Calculated properties

## lanarkite (Pb2O(SO4))
GGA-PBE results
calculated smallest direct gap: 3.25 eV

## LiIrTl2H6 (P-3m1)
HSE results
calculated smallest direct gap: 3.19 eV

## CsLuO2 (R-3m, no. 166)
HSE results
calculated smallest direct gap: 4.10 eV

## Tl2CdHfSe4 (I-42m, no. 121)
HSE results
calculated smallest direct gap: 1.91 eV

## CuAu-ordered Ga0.5Al0.5As (P-4m2, no. 115)
HSE results
calculated smallest direct gap: 1.97 eV

## Na2PdH4 (P4/mmm, no. 123)
HSE results
calculated smallest direct gap: 1.90 eV
volumetric mass density: 2.84 g/cm3
energy relative to the most stable decomposition products: -44 meV/atom

## Lu2(CN2)3 (R32)
r2SCAN+rVV10 results
calculated smallest direct gap: 4.06 eV

## cubic perovskite TlCaF3
HSE results
calculated smallest direct gap: 5.79 eV
volumetric mass density: 5.55 g/cm3
energy relative to the most stable decomposition products: 27 meV/atom

## AlV2S4 (I41md, no. 109)
r²SCAN results
calculated smallest direct gap: 0.27 eV

## KCrBr3 (Cc, no. 9)
r2SCAN+rVV10 results
calculated smallest direct gap: 0.30 eV

## K2PdP2 (Cmcm)
HSE results
calculated smallest direct gap: 2.04 eV
volumetric mass density: 3.06 g/cm3
observed: density 3.142 g/cm³ (K2PdAs2 type, X-ray)

## Li2Mg(CO3)2 (C2/m, no. 12)
HSE results
calculated smallest direct gap: 6.79 eV